crystal	symmetry	system	theory	result
Cs2MnNiI6	P-3m1	-2.4% uniaxial strain along [1-100]	GGA-PBE	volume 40.3 Å³/atom
Ge3Si3N8	P-6	+2% [0001] uniaxial strain	PBE0@PBE	calculated smallest direct gap 5.399 eV
Rb3NbSe4	I-42m	at 1.5 GPa	PET-OMat-S (machine-learned potential)	volume 42.8 Å³/atom
Ru3TaAl2	P4/mmm	-	GGA-PBEsol	density of states within about 0.2 eV of the Fermi level 0.369 states/eV per atom
HT-clinoenstatite MgSiO3	-	+1% (010) biaxial strain	GGA-PBE	mean electron mass 0.41 m_e
Ti2Si	R-3m	-	GGA-PBE	lowest optical phonon at the zone centre (negative if imaginary) 241.7 cm⁻¹
LiH2N	P42/ncm	-	PBE+D3(BJ)	energy relative to the I-4 structure 23.03 meV/atom
Zn2MgO3	P-3m1	-	GGA-PBEsol	density 5.845 g/cm³; mean distance to the nearest neighbour 2.119 Å; lattice constant a 3.012 Å; lattice constant c 7.344 Å; shortest distance from Zn to another atom 2.134 Å